## AuGeLaSr (space group F-43m, no. 216), substitutional Al impurity at the Ge site, 1-in-8 replacement
r²SCAN results
near-Fermi-level density of states (DOS, window half-width ≈ 0.4 eV): 0.284 states/eV per atom

## AlCo<sub>2</sub>Si<sub>2</sub> (space group P-3m1, no. 164)
N12 results
near-Fermi-level density of states (DOS, window half-width ≈ 0.4 eV): 0.333 states/eV per atom